non-crystalline HfO$_{2}$ with 6.7 F atoms per square nanometre, etch step *HfF5 + *O + HF(g) + H2O(g) → *HfF5-F + *O-H + H2O(g) (HF splitting its H-F bond over HfF5 and O, with H2O as the proton's relay), at a site where one Hf atom starts bonded to F at 1.89, F at 2.06, F at 2.09, F at 2.15, F at 2.16, O at 1.96 Å, 1.19 nm² cell / r²SCAN+rVV10 (remark: not checked against measurements; one patch of a glass that a learned potential made; one site of one small amorphous model; the surface is metastable, as it has a lower form) / total adsorption energy of both molecules before reaction, negative if bound: -2.04 eV / net reaction energy including product desorption, relative to the separated reactants: -0.58 eV / reaction energy from the separated reactants to the separated products, at the best site found: -0.89 eV / reaction energy from the separated reactants to the adsorbed products, before desorption: -1.58 eV
Si$_{0.5}$Ge$_{0.5}$(100)-2×1 capped with one H per dimer atom, etch step (*Ge)GeF3 + HF(g) + H2O(g) → *GeH + GeF4(g) + H2O(g) (HF breaking the last Ge-Ge back bond, with H2O as the proton's relay; once the site has reacted with 2 HF), 1.22 nm^2 surface supercell / r²SCAN+rVV10 (remark: not checked against measurements; one random arrangement of the alloy) / total adsorption energy of both molecules before reaction, negative if bound: -1.02 eV / net reaction energy including product desorption, relative to the separated reactants: 0.39 eV / reaction energy from the separated reactants to the adsorbed products, before desorption: 0.10 eV / desorption energy (E$_{des}$) of both product molecules: 0.29 eV
non-crystalline Si$_{3}$N$_{4}$ with surface concentrations [NH$_{2}$] = 4.3 nm⁻² and [NH] = 4.3 nm⁻², etch step (*N)3Si(NH2) + HF(g) + NH3(g) → (*N)3SiF + NH3(g) + NH3(g) (HF replacing NH2, with NH3 as the proton's relay), scission of the 1.72 Å bond at the Si with starting Si-N bonds of 1.72, 1.75, 1.77 and 1.77 Å, in-plane cell area 1.16 nm² / HSE06-D3(BJ)//r²SCAN+rVV10 (remark: not checked against measurements; a lower adsorbed state, with the proton already passed, may exist; a proton is already shared or passed in the adsorbed state; one patch of a glass that a learned potential made; one site of one small amorphous model; the surface is metastable, as it has a lower form) / total adsorption energy of the two co-adsorbed reactants (negative for exothermic adsorption): -1.51 eV
AlN(0001) with a mixed 3:1 OH:H$_{2}$O termination covering all outermost Al atoms, etch step *Al + *OH + HF(g) + H2O(g) → *Al-F + H2O(g) + H2O(g) (HF turning OH into H2O, with H2O as the proton's relay), supercell cross-section 1.00 nm² / HSE06-D3(BJ)//r²SCAN+rVV10 (remark: not checked against measurements; the polar slab has an unscreened field; the surface is metastable, as it has a lower form) / total adsorption energy of the two co-adsorbed reactants (negative for exothermic adsorption): -1.03 eV / reaction energy from separated reactants to separated products at the most favorable site found: -0.47 eV